Simulation summary

Task: estimate the PET-OMat-S (machine-learned potential) result for CdCrSeTe in R3m (remark: without LO-TO splitting).
Answer: highest phonon wavenumber at q = 0 (without LO–TO splitting) 185 cm^-1

Q: What does PBEsol give for Mo3Al intermetallic in Fm-3m (lattice fixed to that of Cu3Al)?
A: The mean density of states in a window of roughly ±0.2 eV centred on E_F is 0.590 states/eV per atom, the ⟨v_F⟩ is 5.542 10⁵ m/s, the directionally averaged bare plasma frequency is 7.329 eV and the orientationally averaged ρλ figure of merit is 6.317 10⁻¹⁶ Ω m².